DFT results

| compound | system | theory | shortest distance from the molecule's Cl to the surface's Zr [Å] | shortest distance from the molecule's Mo to the surface's O [Å] | z(Mo, precursor) − z(top heavy atom, undisturbed layer) [Å] | Bader charge of the adsorbate [e] |
|---|---|---|---|---|---|---|
| hydroxylated ZrO2(-111) in the monoclinic phase, with 4.5 bridging OH/nm² | MoCl5 adsorbed on a full inhibitor layer of ethanol (bound by EtOH + OH* → C2H5O* + H2O; 4.5 per nm²), less one molecule per cell,, 1.33 nm² cell | r²SCAN+rVV10 | 2.89 | 1.98 | -0.4 | -0.30 |